Computed values

MgV4O10 (space group Amm2), Cr substituting for V (8-fold site), 12.5% Cr / PBEsol / density of states N(E) averaged over approximately E_F ± 0.4 eV 0.248 states/eV per atom / near-E_F spin polarization 58.92 % / total magnetic moment per cell 4.849 μ_B / highest spin moment of any atom 0.827 μ_B